{"compound": "K3P", "space_group": "No. 194", "method": "DFT-PBE", "volume [Å³ per atom]": 35.7}
{"compound": "Ti3Ta2NbC6", "space_group": "P2/m", "method": "DFT-r2SCAN", "density [g/cm³]": 8.669, "mean distance to the nearest neighbour [Å]": 2.175, "lattice constant a [Å]": 5.393, "lattice constant b [Å]": 3.118, "lattice constant c [Å]": 7.636, "β of the conventional cell [°]": 90.08}
{"compound": "CdZnS2", "space_group": "R3m", "method": "vdW-DF-cx", "theoretical band gap [eV]": 1.33}
{"compound": "Ag3Zn3Ga2", "space_group": "Amm2", "system": "Li substituting for Zn (site 1 of 2), 1 in 12", "method": "RPBE", "density of states within about 0.4 eV of the Fermi level [states/eV per atom]": 0.253}
{"compound": "ordered Sc0.75Al0.25N (11-20) surface", "space_group": "No. 166", "system": "6.2 Å film", "method": "r²SCAN+D3(BJ)-ATM", "ionization potential [eV]": 3.80}
{"compound": "AlBAs2 (11-20) surface", "space_group": "No. 160", "system": "16.7 Å film", "method": "HSE06@PBE", "theoretical band gap [eV]": 0.93}
{"compound": "PtSeTe", "space_group": "No. 156", "system": "Te_{Pt}^{0}, 27-atom cell, from the pure elements", "method": "DFT-PBEsol", "formation energy [eV]": 1.69}
{"compound": "ordered Hf0.75Zr0.25N", "space_group": "No. 221", "system": "C_{N} (next to 6 Hf), 25% C", "method": "DFT-PBE", "lattice constant a [Å]": 4.578, "mean distance from the doped site to its 6 nearest neighbours [Å]": 2.289, "change in volume per atom [%]": 1.885}
{"compound": "Fe2SbAsS2 (001) surface", "space_group": "No. 2", "system": "10.8 Å film", "method": "DFT-PBE", "remark": "doubtful", "work function [eV]": 4.52}
{"compound": "ZrNi", "system": "(010) film, about 15 Å thick, with Hf for the outermost Zr", "method": "DFT-PBEsol", "density of states within about 0.2 eV of the Fermi level [states/eV per atom]": 0.844}
{"compound": "rock-salt GaN", "method": "DFT-PBE", "lattice constant a [Å]": 4.273, "density [g/cm³]": 7.127, "mean distance to the nearest neighbour [Å]": 2.137, "mean distance from N to its 6 nearest neighbours [Å]": 2.137, "measured": "GaN (hexagonal, P63mc): density = 6.1 g/cm³ (293 K)"}
{"compound": "TiNbC", "space_group": "No. 156", "method": "PET-OMAD-S (machine-learned potential)", "formation energy [eV per atom]": -0.64}
{"compound": "dhcp Al", "space_group": "No. 194", "system": "B_{Al} (site 1 of 2), under +2% of biaxial strain in the (0001) plane, 1 in 36", "method": "DFT-PBE", "remark": "doubtful: it includes the strain energy of another functional's geometry", "substitution energy [eV]": 1.78}
{"compound": "InAlPSb", "space_group": "No. 160", "system": "V_{In}^{0}, 28-atom cell", "method": "DFT (LDA)", "remark": "doubtful", "net spin moment of the cell [μB]": 1.004}
{"compound": "PtNi2", "space_group": "No. 10", "method": "vdW-DF-cx", "remark": "doubtful: it includes the strain energy of another functional's geometry", "formation energy [eV per atom]": -0.03}
{"compound": "rock-salt YS (001) surface", "system": "16.6 Å film", "method": "DFT-PBE", "mean distance to the nearest neighbour [Å]": 2.699, "distance between the film's outermost nuclei [Å]": 14.16, "shortest distance between two atoms [Å]": 2.602}
{"compound": "Pb3SSe2 (001) surface", "space_group": "No. 71", "system": "19.2 Å film", "method": "DFT-PBEsol", "electron affinity [eV]": 4.34}
{"compound": "TaWTi6C8", "space_group": "No. 10", "method": "SevenNet-l3i5 (machine-learned potential)", "transverse speed of sound in a polycrystal [km/s]": 4.642, "elastic Debye temperature [K]": 702.5}
{"compound": "SrMg2FeH8", "space_group": "No. 164", "system": "Ga_{Mg}, 1 in 6", "method": "rSCAN", "remark": "doubtful", "net spin moment of the cell [μB]": 0.439, "largest spin moment on one atom [μB]": 0.097}
{"compound": "Mg3P2 (111) surface", "space_group": "No. 224", "system": "7.0 Å film", "method": "DFT-r2SCAN", "electron affinity [eV]": 2.42}
{"compound": "SiP2", "space_group": "Pbam", "system": "neutral Si vacancy (site 2 of 2), 48-atom cell, P-rich", "method": "PBE+D3", "remark": "doubtful: it includes the strain energy of another functional's geometry", "formation energy [eV]": 1.93}
{"compound": "α-CsCl (110) surface", "system": "11.5 Å film", "method": "revPBE", "remark": "doubtful: it includes the strain energy of another functional's geometry", "surface energy [J/m²]": 0.05}
{"compound": "TiNbO4", "space_group": "No. 113", "system": "Ti_{Nb}^{0}, 24-atom cell, from the pure elements", "method": "DFT-PBE", "formation energy [eV]": -1.57}
{"compound": "MnP-type NiSi (100) surface", "system": "7.6 Å film", "method": "AM05", "work function [eV]": 4.63, "measured": "NiSi (Pnma): work function = 4.84 eV"}